Formula & Symmetry & System & Theory & Remark & Result \\
\hline
pristine Cu(111) & - & reaction Ru(EtCp)2 → C14H17Ru* + H* (by C-H scission; Ru(EtCp)2 = bis(ethylcyclopentadienyl)ruthenium) at a full inhibitor layer of methanethiol (bound by MeSH → CH3S* + ½ H2; 6.1 per nm²), cell footprint 1.48 nm², gas pressure set to 10 Pa & transition-state theory on optB88-vdW//r2SCAN+rVV10 & not checked against measurements; a surface atom is drawn up, over an unknown barrier; an unconfirmed saddle; assumes that the H is carried off; with estimated vibrations & log10(r_net / s⁻¹) per site at 150 °C, competing reactions neglected -13.3; log10(r_net / s⁻¹) per site at 250 °C, competing reactions neglected -10.9; log10(r_net / s⁻¹) per site at 350 °C, competing reactions neglected -9.2 \\
GaAl7N8 & Cm & interstitial Co, an ordered alloy & DD-RSH-CAM & - & nearest-neighbour Co–N distance, charge state +2 2.03 Å; nearest-neighbour Co–N distance, charge state +1 2.10 Å; nearest-neighbour Co–N distance, charge state -2 1.92 Å \\